Calculated properties

compound  symmetry  case  functional  remark  surface energy γ [J m-2]
BaB2C2  I4/mcm  (101) face  r2SCAN  -  0.89
Heusler Co2MnGe  -  (110) face  r2SCAN  -  2.06
Na2WS4  Fd-3m  (100) face  r2SCAN  -  0.20
Mo4Fe4GeSi3  Pmn21  (101) face, spin polarization neglected  PBEsol  -  2.57
CsScO2  I-42d  (110) face  r2SCAN+rVV10  -  1.12
CsAgSn2  Fd-3m  (210) surface  r2SCAN  perhaps lowered by a distortion  0.32
MoO2I2  C2/c  (310) surface  r2SCAN+D4  -  0.20
ScHf2Ni9  R-3m  (01-12) face, spin polarization neglected  PBEsol  -  2.44
Lu2Fe9Ga  P-6m2  (10-11) face  r2SCAN  -  2.03
BiInO3  Pna21  (110) surface  r2SCAN  -  0.85
HfTi  Pm-3m  (110) surface  PBEsol  -  1.87
Nb11B2N5  Pmn21  (120) surface  PBEsol  -  2.78
B4C  Cmc21  (112) surface  r2SCAN  may be polar  3.52
bowieite (Rh2S3)  -  (100) face  r2SCAN  -  0.83
Co6GaGe  P-6m2  (11-20) face  r2SCAN  -  1.61